isolated neutral Ni–Hf atom pair, lowest electronic state found, relative to the separate atoms by scalar-relativistic Hartree-Fock (remark: not checked against measurements; lacks spin-orbit coupling, which matters here) → potential energy of interaction with the atoms 1.6 Å apart 10.48 eV, potential energy of interaction with the atoms 1.8 Å apart 5.933 eV, potential energy of interaction with the atoms 2 Å apart 3.328 eV
isolated neutral Cu–Rb atom pair, lowest electronic state found, relative to the separate atoms by scalar-relativistic PBE0 (remark: not checked against measurements) → potential energy of interaction with the atoms 1.2 Å apart 45.35 eV, potential energy of interaction with the atoms 1.3 Å apart 29.17 eV, potential energy of interaction with the atoms 1.4 Å apart 18.74 eV, potential energy of interaction with the atoms 1.5 Å apart 12.00 eV, potential energy of interaction with the atoms 1.6 Å apart 7.646 eV, potential energy of interaction with the atoms 1.8 Å apart 2.945 eV
isolated neutral Kr–Kr atom pair, lowest electronic state found, relative to the separate atoms by scalar-relativistic ωB97M-V (remark: the same calculation in r2SCAN missed its lab check on noble gases' repulsion below 80 eV) → potential energy of interaction with the atoms 2.2 Å apart 4.676 eV, potential energy of interaction with the atoms 2.4 Å apart 2.478 eV, potential energy of interaction with the atoms 2.6 Å apart 1.274 eV, potential energy of interaction with the atoms 2.8 Å apart 0.629 eV, potential energy of interaction with the atoms 3 Å apart 0.293 eV, potential energy of interaction with the atoms 3.25 Å apart 0.097 eV
isolated neutral B–Ir atom pair, lowest electronic state found, relative to the separate atoms by scalar-relativistic ωB97M-V (remark: not checked against measurements; lacks spin-orbit coupling, which matters here) → potential energy of interaction with the atoms 1.3 Å apart 1.893 eV, potential energy of interaction with the atoms 1.4 Å apart -1.714 eV, potential energy of interaction with the atoms 1.5 Å apart -3.678 eV
an isolated pair of neutral Fe and Tc atoms, lowest electronic state found, relative to the separate atoms by scalar-relativistic ωB97M-V (remark: not checked against measurements) → potential energy of interaction with the atoms 1.2 Å apart 33.22 eV, potential energy of interaction with the atoms 1.3 Å apart 18.46 eV, potential energy of interaction with the atoms 1.4 Å apart 9.936 eV, potential energy of interaction with the atoms 1.5 Å apart 5.319 eV, potential energy of interaction with the atoms 1.6 Å apart 3.026 eV, potential energy of interaction with the atoms 1.8 Å apart 1.158 eV
isolated neutral Cl–Cd atom pair, lowest electronic state found, relative to the separate atoms by scalar-relativistic r²SCAN (remark: not checked against measurements; the basis may hold a barely bound electron too tightly) → potential energy of interaction with the atoms 0.45 Å apart 1998.3 eV
an isolated pair of neutral V and Kr atoms, lowest electronic state found, relative to the separate atoms by scalar-relativistic LDA (remark: not checked against measurements) → potential energy of interaction with the atoms 2 Å apart 1.420 eV, potential energy of interaction with the atoms 2.2 Å apart 0.303 eV, potential energy of interaction with the atoms 2.4 Å apart -0.092 eV, potential energy of interaction with the atoms 2.6 Å apart -0.192 eV, potential energy of interaction with the atoms 2.8 Å apart -0.191 eV, potential energy of interaction with the atoms 3 Å apart -0.164 eV
isolated neutral V–Ge atom pair, lowest electronic state found, relative to the separate atoms by scalar-relativistic PBE0 (remark: not checked against measurements) → potential energy of interaction with the atoms 2 Å apart -0.822 eV, potential energy of interaction with the atoms 2.2 Å apart -1.552 eV
isolated neutral O–Ne atom pair, lowest electronic state found, relative to the separate atoms by scalar-relativistic Hartree-Fock (remark: not checked against measurements) → potential energy of interaction with the atoms 2.2 Å apart 0.198 eV, potential energy of interaction with the atoms 2.4 Å apart 0.084 eV, potential energy of interaction with the atoms 2.6 Å apart 0.035 eV
isolated neutral He–Sc atom pair, lowest electronic state found, relative to the separate atoms by scalar-relativistic LDA (remark: not checked against measurements) → potential energy of interaction with the atoms 3.25 Å apart 0.017 eV, potential energy of interaction with the atoms 3.5 Å apart 0.003 eV
an isolated pair of neutral Na and Ti atoms, lowest electronic state found, relative to the separate atoms by scalar-relativistic CCSD(T) (remark: not checked against measurements) → potential energy of interaction with the atoms 0.4 Å apart 1072.5 eV, potential energy of interaction with the atoms 0.45 Å apart 765.8 eV, potential energy of interaction with the atoms 0.5 Å apart 555.6 eV, potential energy of interaction with the atoms 0.6 Å apart 312.0 eV, potential energy of interaction with the atoms 0.7 Å apart 190.9 eV, potential energy of interaction with the atoms 0.8 Å apart 126.0 eV
isolated neutral Ne–Mg atom pair, lowest electronic state found, relative to the separate atoms by scalar-relativistic Hartree-Fock (remark: not checked against measurements) → potential energy of interaction with the atoms 0.35 Å apart 843.3 eV, potential energy of interaction with the atoms 0.4 Å apart 595.7 eV, potential energy of interaction with the atoms 0.45 Å apart 433.5 eV, potential energy of interaction with the atoms 0.5 Å apart 325.2 eV, potential energy of interaction with the atoms 0.6 Å apart 200.7 eV, potential energy of interaction with the atoms 0.7 Å apart 139.4 eV
isolated neutral Cu–Os atom pair, lowest electronic state found, relative to the separate atoms by scalar-relativistic MP2 (remark: not checked against measurements; lacks spin-orbit coupling, which matters here) → potential energy of interaction with the atoms 1.8 Å apart 2.134 eV, potential energy of interaction with the atoms 2 Å apart -0.455 eV, potential energy of interaction with the atoms 2.2 Å apart -1.319 eV
isolated neutral Ar–Sb atom pair, lowest electronic state found, relative to the separate atoms by scalar-relativistic PBE0 (remark: not checked against measurements) → potential energy of interaction with the atoms 0.25 Å apart 9553.5 eV, potential energy of interaction with the atoms 0.3 Å apart 6364.4 eV, potential energy of interaction with the atoms 0.35 Å apart 4300.2 eV, potential energy of interaction with the atoms 0.4 Å apart 3022.4 eV, potential energy of interaction with the atoms 0.45 Å apart 2198.5 eV, potential energy of interaction with the atoms 0.5 Å apart 1647.6 eV
an isolated pair of neutral N and S atoms, lowest electronic state found, relative to the separate atoms by scalar-relativistic Hartree-Fock (remark: not checked against measurements) → potential energy of interaction with the atoms 0.8 Å apart 70.37 eV, potential energy of interaction with the atoms 0.9 Å apart 38.03 eV, potential energy of interaction with the atoms 1 Å apart 19.11 eV, potential energy of interaction with the atoms 1.1 Å apart 8.464 eV, potential energy of interaction with the atoms 1.2 Å apart 2.773 eV, potential energy of interaction with the atoms 1.3 Å apart 0.008 eV
isolated neutral Mg–P atom pair, lowest electronic state found, relative to the separate atoms by scalar-relativistic r²SCAN (remark: not checked against measurements) → potential energy of interaction with the atoms 0.4 Å apart 873.6 eV, potential energy of interaction with the atoms 0.45 Å apart 674.0 eV, potential energy of interaction with the atoms 0.5 Å apart 521.3 eV, potential energy of interaction with the atoms 0.6 Å apart 295.0 eV, potential energy of interaction with the atoms 0.7 Å apart 173.3 eV, potential energy of interaction with the atoms 0.8 Å apart 107.4 eV